According to PBE, CaIrO3 [Cmcm] (-0.8% biaxial strain in the (001) plane) has a density of states within about 0.2 eV of the Fermi energy of 0.671 states/eV per atom and a maximum local spin moment of 0.000 μB.
According to LDA, Fe₂Th [Fd3̄m, no. 227] (under 3 GPa pressure) has a density of states within about 0.2 eV of the Fermi energy of 1.459 states/eV per atom, an electron spin polarization in an energy window around E_F of -54.29 % and a maximum local spin moment of 1.639 μB.
At the PW91 level, InH₂F [P4/mmm, no. 123] shows a density of states within about 0.2 eV of the Fermi energy of 0.072 states/eV per atom, a G_Hill of 26.17 GPa, a modulus of elasticity (Hill average) of 67.52 GPa, a single-crystal elastic constant C11 of 112.0 GPa, a single-crystal elastic constant C12 of 11.04 GPa and a single-crystal elastic constant C13 of 9.19 GPa.
According to PW91, OsTaLi₂O₆ [R3, no. 146] has a density of states within about 0.2 eV of the Fermi energy of 0.277 states/eV per atom, an electron spin polarization in an energy window around E_F of 33.46 % and a maximum local spin moment of 1.700 μB.
At the PBEsol level, ScTlTe₂ [P4/mmm, no. 123] (remark: doubtful) shows a density of states within about 0.2 eV of the Fermi energy of 0.630 states/eV per atom.
According to r2SCAN, TiZrHfSe₆ [P3m1, no. 156] (remark: doubtful) has a density of states within about 0.2 eV of the Fermi energy of 0.381 states/eV per atom.
According to PBE, alpha-hafnium has a density of states within about 0.2 eV of the Fermi energy of 0.797 states/eV per atom.
According to PW91, HfZrW4 [F-43m] has a density of states within about 0.2 eV of the Fermi energy of 0.438 states/eV per atom.
At the r2SCAN level, NiCuAl [F-43m] shows a density of states within about 0.2 eV of the Fermi energy of 0.478 states/eV per atom and an average Fermi velocity of 7.270 10⁵ m/s.
According to PBE, GaInAs₂ [R3̄m, no. 166] (in the unit cell of InGaSb₂) has a density of states within about 0.2 eV of the Fermi energy of 0.755 states/eV per atom and an average Fermi velocity of 6.234 10⁵ m/s.
According to optB86b-vdW, CoRuNb₂ [P4/mmm, no. 123] (remark: not the ground state) has a density of states within about 0.2 eV of the Fermi energy of 1.115 states/eV per atom, an average Fermi velocity of 2.779 10⁵ m/s, an electron spin polarization in an energy window around E_F of -8.62 % and a maximum local spin moment of 1.208 μB.
According to PBEsol, Nb₄W₃ [R3m, no. 160] (in the unit cell of W₃Mo₄) has a density of states within about 0.2 eV of the Fermi energy of 0.920 states/eV per atom.
At the PBEsol level, HfTi₂BaO₆ [R32, no. 155] shows a density of states within about 0.2 eV of the Fermi energy of 0.413 states/eV per atom, an electron spin polarization in an energy window around E_F of 36.49 % and a maximum local spin moment of 0.581 μB.
According to PBE, a sheet of vanadium diselenide has a density of states within about 0.2 eV of the Fermi energy of 0.500 states/eV per atom, an electron spin polarization in an energy window around E_F of -12.37 % and a maximum local spin moment of 0.671 μB.
According to PBE, Ag3Cu3Sn2 [Pmm2] (-1% biaxial strain in the (001) plane) has a density of states within about 0.2 eV of the Fermi energy of 0.277 states/eV per atom.
According to PBEsol, Al₃CoPt₄ [P3m1, no. 156] (in the unit cell of Rh₄CoAl₃) has a density of states within about 0.2 eV of the Fermi energy of 0.642 states/eV per atom, an electron spin polarization in an energy window around E_F of -23.90 % and a maximum local spin moment of 0.828 μB.
According to WC, CoAg [P-6m2] (-2.4% uniaxial strain along [1-100]) has a density of states within about 0.2 eV of the Fermi energy of 1.165 states/eV per atom, an average Fermi velocity of 2.990 10⁵ m/s, an electron spin polarization in an energy window around E_F of -74.70 % and a maximum local spin moment of 1.762 μB.
At the PW91 level, Mn₂NCl [P4̄m2, no. 115] shows a density of states within about 0.2 eV of the Fermi energy of 0.637 states/eV per atom, an average Fermi velocity of 2.328 10⁵ m/s, an electron spin polarization in an energy window around E_F of -43.69 % and a maximum local spin moment of 2.801 μB.
At the PBEsol level, Nb2CuAl [Pmmm] (+0.5% biaxial strain in the (001) plane) shows a density of states within about 0.2 eV of the Fermi energy of 0.679 states/eV per atom, an energy difference ΔE with respect to the unstrained lattice of 0.503 meV atom⁻¹ and an average in-plane stress (tensile positive) of 1.139 GPa.
At the r2SCAN level, Hf2Zr3N5 [C2/m] shows a density of states within about 0.2 eV of the Fermi energy of 0.310 states/eV per atom.
At the LDA+SOC level, 1T-iridium ditelluride shows a density of states within about 0.2 eV of the Fermi energy of 0.570 states/eV per atom and an average Fermi velocity of 5.217 10⁵ m/s.
According to SCAN, body-centered tetragonal tin [I4/mmm, no. 139] has a density of states within about 0.2 eV of the Fermi energy of 0.513 states/eV per atom and an average Fermi velocity of 15.74 10⁵ m/s.
At the LAK level, Zr₃HfSi₂Ge₂ [Pm, no. 6] shows a density of states within about 0.2 eV of the Fermi energy of 0.204 states/eV per atom.
At the LDA level, PtIrMn₆N₂ [P4/mmm, no. 123] (remark: doubtful) shows a density of states within about 0.2 eV of the Fermi energy of 0.921 states/eV per atom, an electron spin polarization in an energy window around E_F of 18.68 % and a maximum local spin moment of 2.746 μB.